Simulation summary

[DFT-r2SCAN] rhombohedral Mg3NbN3F [R3m]: ratio of the second-greatest to the greatest of the three principal plasma energies = 1, share of sunlight that a flat surface absorbs = 70 %, transmittance of daylight through a film 10 nm thick = 75 %, plasmonic quality −ε1/ε2 at 633 nm = 0.00, reflectance at 633 nm = 14 %, contrast of the reflectance between polarisations at 633 nm = 10 points
[DFT-r2SCAN] rhombohedral CdAlGe3Si3AsS [R3m]: density = 4.08 g/cm³, energy above competing phases = 29 meV/atom, cohesive energy = 3.87 eV/atom, states at Fermi level = 0.05 per eV per atom
[DFT-HSE06] monoclinic Ag7NbS6 [Pc]: calculated least direct gap = 1.74 eV, calculated band gap with spin-orbit coupling = 1.68 eV, density = 5.58 g/cm³, energy above competing phases = 55 meV/atom
[DFT-r2SCAN] monoclinic Cd2GaF7 [P21/c]: calculated least direct gap = 4.23 eV